We ran HSE06+D3(BJ) on Bi₂Te₂Se (space group Cm, no. 8) (remark: doubtful: it includes the strain energy of another functional's geometry) and found that its energy of mixing from Bi2Te3 and Bi2Se3 in the R3m structure is 12.93 meV/atom.